Computed values

According to DFT-r2SCAN, Y5TaN6 [C2/m] has an elastic constant (C11) of 382 GPa, an elastic constant (C12) of 97.0 GPa, an elastic constant (C13) of 102 GPa, an elastic constant (C22) of 380 GPa, an elastic constant (C23) of 101 GPa and an elastic constant (C33) of 379 GPa.